DFT results

With perturbation theory (r2SCAN), we obtain for Ca₉Sn₃O₂ (space group P-3m1, No. 164) an ε∞ used in AMSET of 16.3.
Calculations on SrBiSe₂F (space group P4/nmm, No. 129) with r2SCAN+rVV10 yield a density of 6.32 g cm⁻³, an energy relative to the most stable decomposition products of 7 meV atom⁻¹ and a cohesive energy per atom of 4.13 eV per atom.
Calculations on MgSb₃O₆ (space group R-3, No. 148) with r2SCAN+rVV10 yield a smallest eigenvalue of the plasma frequency tensor of 0.71 eV, an ωp,mid/ωp,max (principal values) of 1, a solar absorption efficiency of a flat surface of 79 %, a visible light transmittance of a film 10 nm thick of 75 %, a localised surface plasmon Q factor (−ε1/ε2) for 633 nm light of 0.00 and a spectral reflectance at 633 nm of 18 %.
Calculations on TaFe₄Ir (space group P3m1, No. 156) with r2SCAN meta-GGA yield a highest magnetic moment on any atom of 3.07 Bohr magnetons, a magnetization of 1.50 T, an absolute spin polarisation at the Fermi level of 19 % and an energy of the lowest non-ferromagnetic order relative to the ferromagnetic state of 95 meV per magnetic atom.